With DFT-r2SCAN, we obtain for Mn<sub>3</sub>Cu<sub>3</sub>O<sub>8</sub> (C2/m) a ρ of 5.70 g/cc, a formation energy ΔE<sub>cp</sub> relative to the most competing phases of 11 meV per atom, a cohesive energy E<sub>c</sub> of 4.67 eV atom⁻¹ and a DOS at the Fermi level of 0.03 per eV per atom. With DFT-r2SCAN, we obtain for Ga2SbAs (I-42d) a ρ of 5.44 g/cc, a formation energy ΔE<sub>cp</sub> relative to the most competing phases of 17 meV per atom and a cohesive energy E<sub>c</sub> of 3.10 eV atom⁻¹. With DFT-r2SCAN, we obtain for Ni<sub>3</sub>Sb<sub>2</sub>Te<sub>2</sub> (Cm) a ρ of 8.08 g/cc, a formation energy ΔE<sub>cp</sub> relative to the most competing phases of 59 meV per atom, a cohesive energy E<sub>c</sub> of 3.56 eV atom⁻¹ and a DOS at the Fermi level of 0.47 per eV per atom. Calculations on Rh<sub>17</sub>Cr<sub>12</sub> (I-43m) with DFT-r2SCAN yield a ρ of 10.10 g/cc, a formation energy ΔE<sub>cp</sub> relative to the most competing phases of 142 meV per atom, a cohesive energy E<sub>c</sub> of 4.64 eV atom⁻¹ and a DOS at the Fermi level of 1.00 per eV per atom. With r2SCAN+rVV10, we obtain for LuGdI<sub>6</sub> (R3) a ρ of 5.44 g/cc, a formation energy ΔE<sub>cp</sub> relative to the most competing phases of 1 meV per atom and a cohesive energy E<sub>c</sub> of 3.77 eV atom⁻¹. With DFT-r2SCAN, we obtain for Ir<sub>2</sub>CrV (P4/mmm) a ρ of 14.86 g/cc, a formation energy ΔE<sub>cp</sub> relative to the most competing phases of 18 meV per atom, a cohesive energy E<sub>c</sub> of 6.01 eV atom⁻¹ and a DOS at the Fermi level of 0.62 per eV per atom. With DFT-r2SCAN, we obtain for Y<sub>2</sub>SiTe (I4<sub>1</sub>/amd) a ρ of 5.03 g/cc, a formation energy ΔE<sub>cp</sub> relative to the most competing phases of 61 meV per atom, a cohesive energy E<sub>c</sub> of 5.04 eV atom⁻¹ and a DOS at the Fermi level of 0.12 per eV per atom. Calculations on Zr2Cd (I4/mmm) with DFT-r2SCAN yield a ρ of 7.34 g/cc, a formation energy ΔE<sub>cp</sub> relative to the most competing phases of -6 meV per atom, a cohesive energy E<sub>c</sub> of 4.28 eV atom⁻¹ and a DOS at the Fermi level of 0.87 per eV per atom. Calculations on MgMnO3 (R-3) with DFT-r2SCAN yield a ρ of 4.39 g/cc, a formation energy ΔE<sub>cp</sub> relative to the most competing phases of -6 meV per atom and a cohesive energy E<sub>c</sub> of 5.15 eV atom⁻¹. With r2SCAN+rVV10, we obtain for La3Pd2Cu3 (Cmcm) a ρ of 7.67 g/cc, a formation energy ΔE<sub>cp</sub> relative to the most competing phases of 35 meV per atom, a cohesive energy E<sub>c</sub> of 4.70 eV atom⁻¹ and a DOS at the Fermi level of 0.64 per eV per atom. Calculations on RuTa<sub>2</sub> (I4/mmm) with DFT-r2SCAN yield a ρ of 15.57 g/cc, a formation energy ΔE<sub>cp</sub> relative to the most competing phases of 15 meV per atom, a cohesive energy E<sub>c</sub> of 7.70 eV atom⁻¹ and a DOS at the Fermi level of 0.65 per eV per atom. With DFT-r2SCAN, we obtain for Nb<sub>3</sub>GeN (Cmcm) a ρ of 8.38 g/cc, a formation energy ΔE<sub>cp</sub> relative to the most competing phases of 28 meV per atom, a cohesive energy E<sub>c</sub> of 6.43 eV atom⁻¹ and a DOS at the Fermi level of 0.40 per eV per atom. With DFT-r2SCAN, we obtain for Mg<sub>8</sub>Ca (I4/mmm) a ρ of 1.77 g/cc, a formation energy ΔE<sub>cp</sub> relative to the most competing phases of 41 meV per atom, a cohesive energy E<sub>c</sub> of 1.76 eV atom⁻¹ and a DOS at the Fermi level of 0.47 per eV per atom. With r2SCAN+rVV10, we obtain for TeSO4 (Cc) a ρ of 4.29 g/cc, a formation energy ΔE<sub>cp</sub> relative to the most competing phases of 84 meV per atom and a cohesive energy E<sub>c</sub> of 3.91 eV atom⁻¹. Calculations on Er3Pd4Al4 (Immm) with DFT-r2SCAN yield a ρ of 8.38 g/cc, a formation energy ΔE<sub>cp</sub> relative to the most competing phases of 32 meV per atom and a DOS at the Fermi level of 0.63 per eV per atom. Calculations on MgZnSeS (Pna21) with r2SCAN+rVV10 yield a ρ of 3.70 g/cc, a formation energy ΔE<sub>cp</sub> relative to the most competing phases of 57 meV per atom and a cohesive energy E<sub>c</sub> of 3.53 eV atom⁻¹. With r2SCAN+U, we obtain for ZrMnO<sub>3</sub> (R3c) a ρ of 5.28 g/cc and a formation energy ΔE<sub>cp</sub> relative to the most competing phases of 28 meV per atom. With r2SCAN+rVV10, we obtain for In<sub>2</sub>Nb<sub>5</sub> (I4/mmm) a ρ of 8.73 g/cc, a formation energy ΔE<sub>cp</sub> relative to the most competing phases of 21 meV per atom, a cohesive energy E<sub>c</sub> of 5.67 eV atom⁻¹ and a DOS at the Fermi level of 0.57 per eV per atom. With r2SCAN+rVV10, we obtain for Nd₂NiSb₄ (P-4m2, No. 115) a ρ of 7.59 g/cc, a formation energy ΔE<sub>cp</sub> relative to the most competing phases of 3 meV per atom and a DOS at the Fermi level of 0.44 per eV per atom. Calculations on SnZnCu<sub>2</sub>Se<sub>2</sub>S<sub>2</sub> (C2) with DFT-r2SCAN yield a ρ of 5.18 g/cc, a formation energy ΔE<sub>cp</sub> relative to the most competing phases of 18 meV per atom and a cohesive energy E<sub>c</sub> of 3.44 eV atom⁻¹. With DFT-r2SCAN, we obtain for TiAlCa<sub>2</sub>O<sub>5</sub> (Ima2) a ρ of 3.56 g/cc, a formation energy ΔE<sub>cp</sub> relative to the most competing phases of 30 meV per atom, a cohesive energy E<sub>c</sub> of 6.21 eV atom⁻¹ and a DOS at the Fermi level of 0.15 per eV per atom. Calculations on InCd<sub>2</sub>Ni (P6<sub>3</sub>/mmc) with r2SCAN+rVV10 yield a ρ of 8.99 g/cc, a formation energy ΔE<sub>cp</sub> relative to the most competing phases of 54 meV per atom, a cohesive energy E<sub>c</sub> of 2.61 eV atom⁻¹ and a DOS at the Fermi level of 0.28 per eV per atom. Calculations on CoNiAs2 (P-3m1) with DFT-r2SCAN yield a ρ of 8.05 g/cc and a DOS at the Fermi level of 0.573 per eV per atom. Calculations on Ho₅NiBi₂ (Pnma, No. 62) with r2SCAN+rVV10 yield a ρ of 10.21 g/cc, a formation energy ΔE<sub>cp</sub> relative to the most competing phases of -16 meV per atom and a DOS at the Fermi level of 0.52 per eV per atom. Calculations on La2CuO4 (Cmce) with DFT-r2SCAN yield a ρ of 7.05 g/cc, a formation energy ΔE<sub>cp</sub> relative to the most competing phases of 25 meV per atom and a cohesive energy E<sub>c</sub> of 6.15 eV atom⁻¹. Experiment gives it a density of 7.03 g/cm³ (single crystal, annealed in N2). With DFT-HSE06, we obtain for CrGa<sub>7</sub>La<sub>8</sub>O<sub>24</sub> (P-1) a ρ of 7.16 g/cc and a formation energy ΔE<sub>cp</sub> relative to the most competing phases of 13 meV per atom. With DFT-r2SCAN, we obtain for Rh<sub>2</sub>Ca<sub>2</sub>As (C2/c) a ρ of 5.90 g/cc, a formation energy ΔE<sub>cp</sub> relative to the most competing phases of 56 meV per atom, a cohesive energy E<sub>c</sub> of 4.39 eV atom⁻¹ and a DOS at the Fermi level of 0.19 per eV per atom. Calculations on Sn<sub>2</sub>Pd<sub>5</sub> (P4/mmm) with DFT-r2SCAN yield a ρ of 10.55 g/cc, a formation energy ΔE<sub>cp</sub> relative to the most competing phases of 26 meV per atom, a cohesive energy E<sub>c</sub> of 4.35 eV atom⁻¹ and a DOS at the Fermi level of 0.20 per eV per atom. With r2SCAN+rVV10, we obtain for C<sub>6</sub>H<sub>12</sub>O<sub>8</sub>·H<sub>2</sub>O (C2/c) a ρ of 1.69 g/cc, a formation energy ΔE<sub>cp</sub> relative to the most competing phases of 511 meV per atom and a cohesive energy E<sub>c</sub> of 4.01 eV atom⁻¹. With r2SCAN+U, we obtain for Mn2FeSbO6 (P21/c) a ρ of 5.88 g/cc and a formation energy ΔE<sub>cp</sub> relative to the most competing phases of 40 meV per atom. In experiments on Mn2FeSbO6 (ilmenite type, R-3), the density is 5.63 g/cm³. Calculations on 2H-SiC (P63mc) with DFT-r2SCAN yield a ρ of 3.22 g/cc, a formation energy ΔE<sub>cp</sub> relative to the most competing phases of -295 meV per atom and a cohesive energy E<sub>c</sub> of 6.44 eV atom⁻¹. When it is measured, the density is 3.2 g/cm³ (2H wurtzite, single crystal, X-ray density, X-ray diffraction). When SiC (zinc blende, F-43m) is measured, the cohesive energy is 1185 kJ/mol. With DFT-PBEsol, we obtain for AlCu<sub>4</sub>Ce (Cmmm) a ρ of 7.68 g/cc, a formation energy ΔE<sub>cp</sub> relative to the most competing phases of 17 meV per atom and a DOS at the Fermi level of 1.21 per eV per atom.